Computed values

* InGa3As2Sb2 [Cm]: DFT (r2SCAN) average distance from Ga to its 4 nearest neighbors 2.581 angstrom
* PtZnIn, (110) thin film, approximately 11 Å thick, with Al on the outermost In sites: hybrid DFT (HSE06) computed band gap 0.00 eV
* Y2Au(001) surface [Pnma], 13.3 Å slab: r2SCAN+D3(BJ) computed band gap 0.00 eV
* 1T-VSe2 [P-3m1]: r2SCAN+D3(BJ)-ATM density of electronic states g(E) within roughly 0.4 eV on either side of the Fermi level 0.580 states/eV per atom, DOS spin polarization near E_F 78.14 %, max. atomic spin moment m_s 1.301 Bohr magnetons
* NiPt2I9 [P321]: MACE-MPA-0 (machine-learned potential) (remark: doubtful: the cell and its end members may not have kept one structure) ΔH_mix relative to PtI3 (P321) and NiI3 (P321) -17.81 meV per atom
* Fe2PdNi2 [P4/mbm], (100) surface, 13.5 Å film: DFT-PBEsol net magnetic moment μ 1.50 μB/atom
* ScAgCuAl [F-43m], Ag_Al (q = 0), 32-site supercell, all Δμ = 0 relative to the elemental phases: PET-MAD-S 1.6 (machine-learned potential) E_form 0.70 eV
* MgAu6 [P4/mmm], neutral Au vacancy (12-fold site), 28-atom cell: MS1 density of electronic states g(E) within roughly 0.4 eV on either side of the Fermi level 0.281 states/eV per atom